Calculated properties

Task: estimate the DFT (r2SCAN) result for B<sub>4</sub>CO<sub>4</sub> (I-4).
Answer: hole mass (in the ab plane) 3.8 m_e and hole mass (along c) 1.4 m_e

Q: What does r²SCAN+rVV10 give for SmCeTl<sub>2</sub>S<sub>4</sub> (P2/m)?
A: The hole mass (along b) is 21 m_e.